1. MoCr2Ge6(001) slab (space group C222), 20.0 Å thick: PBEsol (remark: doubtful: it includes the strain energy of another functional's geometry) surface energy per unit area 1.4 J m-2
2. WCr2Si6(001) slab (space group C222), 6.4 Å thick: PBEsol (remark: doubtful) work function 4.4 eV
3. WMo4 (space group I4/m), (110) surface, 9.9 Å film: RPBE work function 3.2 eV
4. Al6Te2SSe3, ultrathin sheet: rSCAN (remark: doubtful) ionization potential 6.0 eV
5. TiSnSe4 (space group P-3m1), at a (0001) biaxial strain of +1%: PBE+D3(BJ) electronic density of states near the Fermi level (within about 0.4 eV) 0.285 states/eV per atom
6. ordered Ta0.375Nb0.625N (space group Pm): PBE electronic density of states near the Fermi level (within about 0.4 eV) 0.195 states/eV per atom
7. ordered Hf0.5Ti0.5GeSi(110) slab (space group F222), 4.3 Å thick: PBEsol average nearest-neighbor distance 2.571 Å, geometric slab thickness excluding atomic radii 2.876 Å, min. internuclear distance 2.470 Å
8. PtSiS (space group P213): HSE06@PBE theoretical band gap 1.9 eV